First-principles data

Zn2PbSe4 (space group I-42m) / SevenNet-0 (machine-learned potential) / Hill-averaged shear modulus G_H 10.22 GPa / Young's modulus (Voigt–Reuss–Hill average) 27.87 GPa / elastic constant C11 41.72 GPa / elastic constant C12 27.90 GPa / elastic constant C13 30.72 GPa / elastic constant C33 44.51 GPa
orthorhombic TiBi2Sb (space group #36), fixed HfBi2Sb cell / MACE-MPA-0 (machine-learned potential) / Hill-averaged shear modulus G_H 21.04 GPa / Young's modulus (Voigt–Reuss–Hill average) 55.37 GPa / Poisson's ratio (Voigt–Reuss–Hill average) 0.316 / polycrystalline longitudinal elastic wave velocity v_l 2.926 km/s / S-wave velocity of the polycrystalline material 1.518 km/s / Θ_D (elastic) 169.2 K
hexagonal krypton (Kr) (space group #194) / vdW-DF3-opt1 / Hill-averaged shear modulus G_H 2.64 GPa / Young's modulus (Voigt–Reuss–Hill average) 6.67 GPa / structural energy difference ΔE relative to the fcc phase -0.07 meV atom⁻¹ / Poisson's ratio (Voigt–Reuss–Hill average) 0.262
Au7Al (space group P-1) / PET-MAD-S 1.6 (machine-learned potential) (remark: doubtful) / Hill-averaged shear modulus G_H 17.65 GPa / Young's modulus (Voigt–Reuss–Hill average) 50.28 GPa / Poisson's ratio (Voigt–Reuss–Hill average) 0.425 / polycrystalline longitudinal elastic wave velocity v_l 2.841 km/s / S-wave velocity of the polycrystalline material 1.028 km/s / Θ_D (elastic) 133.9 K